When BaPd$_2$InAl [P4/nmm, No. 129] is calculated with DFT (PBEsol), the elastic tensor component C$_{44}$ is 19.66 GPa, the isotropic Poisson ratio (VRH) is 0.389, the v$_L$ (polycrystal) is 3.669 km/s, the transverse acoustic velocity v$_T$ in polycrystalline form is 1.562 km/s and the θ$_D$ from the mean sound velocity is 187.3 K.